Computed values

* YAlCO (P6_3mc): PBEsol cell volume per atom 13 Å3/atom
* Cs3TaS2Se2 (Fmm2): PBEsol cell volume per atom 38 Å3/atom
* Li4Bi4SeS3 (Cm): SOGGA cell volume per atom 24 Å3/atom
* Mg2ZnCd2HgTe6 (Cm): PET-OMat-S+D3(BJ) (machine-learned potential) cell volume per atom 33 Å3/atom
* Ti2NbCo4Ge4 (Immm): r2SCAN cell volume per atom 14 Å3/atom
* InGaAl4Sb4As2 (Cm): HSE06 cell volume per atom 28 Å3/atom
* Ti5ZnSb2 (I4/mcm): PBEsol cell volume per atom 17 Å3/atom
* Ag7Al3 (P-1): PET-MAD-S 1.6 (machine-learned potential) cell volume per atom 17 Å3/atom
* Y3Cu4Si2 (C2/m): r2SCAN cell volume per atom 18 Å3/atom
* TiVSi4 (C2/m): SevenNet-l3i5 (machine-learned potential) cell volume per atom 14 Å3/atom
* Mg2Hg2Se3S (Pm): r2SCAN cell volume per atom 27 Å3/atom
* FePd3Ag (C2/m): EAM (force field) (remark: doubtful: the cells may differ in a second way, such as a distortion that only some of them made, so their differences needn't come from the stated change) cell volume per atom 15 Å3/atom
* CuI2Br (P21/m): r2SCAN cell volume per atom 33 Å3/atom
* Sc2ZrTiCo4 (P4/mmm): r2SCAN (remark: doubtful) cell volume per atom 15 Å3/atom
* ScAgGe (P-62m): PET-MAD-S 1.6 (machine-learned potential) cell volume per atom 18 Å3/atom
* Cs2KI3 (P-3m1): HSE06 cell volume per atom 55 Å3/atom
* Na2Li2NpO5 (Cm): CHGNet 0.3.0 (machine-learned potential) cell volume per atom 12 Å3/atom
* Cs4BeAs2 (R-3m): MS2 cell volume per atom 43 Å3/atom
* MgAuAg3 (Cmcm): MACE-MPA-0 (machine-learned potential) cell volume per atom 18 Å3/atom
* Co2PtNi2 (R-3m): EAM (force field) cell volume per atom 12 Å3/atom
* Ti3AuAl2 (P4/mmm): EAM (force field) cell volume per atom 18 Å3/atom
* Ga5N2As2Sb (R3m): MACE-MPA-0 (machine-learned potential) cell volume per atom 19 Å3/atom
* Sr2MgSn (Fm-3m): PBEsol cell volume per atom 32 Å3/atom
* ordered Ta0.5Nb0.5Cr2 (I-4m2): PBEsol cell volume per atom 13 Å3/atom